First-principles data

According to r2SCAN+rVV10, InS2 [C2/m] (nonmagnetic calculation) has a calculated direct gap Eg^dir of 1.47 eV. According to DFT (r2SCAN), SrMn2AlAsO3 [I4mm] has an E_form of -2.0 eV/atom. According to r2SCAN+rVV10, Sc5Si2Bi2 [Cmce] has a compression modulus of 76 GPa. According to r2SCAN+rVV10, Fr2SbH [Cmcm] has a density of 5.89 g/cm^3 and a ΔE vs. competing phases of -34 meV/atom. At the r2SCAN+rVV10 level, Mg3Al2Sb2 [R-3m] shows a calculated band gap Eg of 0.0 eV. According to DFT (r2SCAN), Ba2SiSb6 [C2/m] has an average volume per atom of 35 Å³/atom. At the DFT (r2SCAN) level, YCoO3 [Cc] (remark: the magnetic order is undecided) shows a maximum magnetic moment on an individual atom of 1.69 Bohr magnetons, a magnetisation μ0M of 0.00 T and an energy advantage of parallel spin alignment over the best alternative arrangement of -228 meV per magnetic atom. According to r2SCAN+rVV10, ZnGa2SiS6 [P2] has an average volume per atom of 21 Å³/atom. At the r2SCAN+U+rVV10 level, AuCr2SbO4 [P21/c] shows a maximum magnetic moment on an individual atom of 2.39 Bohr magnetons, a magnetisation μ0M of 0.00 T, an abs(P(EF)) of 0.00 % and an energy advantage of parallel spin alignment over the best alternative arrangement of -56 meV per magnetic atom. At the DFT (r2SCAN) level, Cu2RuO6 [Pbcn] shows a magnetic moment per atom of 0.0 μ_B/atom. At the r2SCAN+rVV10 level, Zr2SnO5 [P21/c] shows an E_form of -3.2 eV/atom. At the DFT (r2SCAN) level, Ni3Mo2N4 [C2/m] shows an average volume per atom of 10 Å³/atom.